sX-LDA run on (001)-oriented tetragonal MgCuP surface (space group No. 129), 18.3 Å slab (remark: doubtful: it includes the strain energy of another functional's geometry) finished: surface energy = 0.9 J/m²
SevenNet-0 (machine-learned potential) run on (010)-oriented orthorhombic Ga₃NPAs surface (space group No. 44), 7.4 Å slab finished: surface energy = 0.4 J/m²
r2SCAN run on (112̄0)-oriented hexagonal IrRhZn₄Si₂ surface (space group No. 187), 8.1 Å slab (remark: doubtful: the cells may differ in a second way, such as a distortion that only some of them made, so their differences needn't come from the stated change) finished: surface energy = 1.5 J/m²
PBEsol run on (001)-oriented tetragonal RuRh₂ surface (space group No. 139), 22.7 Å slab finished: surface energy = 2.7 J/m²
r2SCAN run on (101̄0)-oriented hexagonal ZrPdSi surface (space group No. 189), 17.1 Å slab finished: surface energy = 2.3 J/m²
r2SCAN+rVV10 run on (110)-oriented tetragonal Pd₂NiAu surface (space group No. 123), 7.9 Å slab (remark: doubtful: it includes the strain energy of another functional's geometry) finished: surface energy = 1.9 J/m²
MACE-MPA-0 (machine-learned potential) run on (100)-oriented monoclinic Zr₂Ta₃Ge₄ surface (space group No. 14), 13.0 Å slab finished: surface energy = 1.7 J/m²
HSE06 run on (101̄0)-oriented hexagonal FeAl₆Ge₂ surface (space group No. 189), 17.5 Å slab (remark: doubtful: it includes the strain energy of another functional's geometry) finished: surface energy = 0.7 J/m²